First-principles data

We ran r2SCAN on a C atom occupying a Si lattice site in cobalt monosilicide (CoSi) (space group P213) (remark: not checked against measurements) and found that its E_f − E_f,min for C sites, Co-rich limit bounded by zero native defect formation energy is 0.00 eV, its E_f − E_f,min for C sites, Si-rich limit bounded by zero native defect formation energy is 0.63 eV and its relative formation energy of C (most stable site = 0) at chemical potentials midway between the two limits is 0.00 eV.
When an antipolar Pbca HfO2 (100) slab in vacuum (6 cation layers) (planes indexed using lattice constants 10.0, 5.2, 5.0 Å, after adsorption of 2 NH3 on each face of the 26 Å² cell) is calculated with LDA on r2SCAN+rVV10 geometries (remark: not checked against measurements), the surface energy per unit area (mean of both faces, relative to the crystal and free NH3 at 0 K) is 0.3 J m-2, the E − E_ref (ref.: bulk monoclinic P21/c with isolated NH3 at 0 K) is 98.7 meV per cation, the ΔE_bulk of the parent phase relative to the m-phase (P21/c) is 28.9 meV per cation and the ΔE_ads per NH3 vs. the bare slab (exothermic if negative) is -1.570 eV.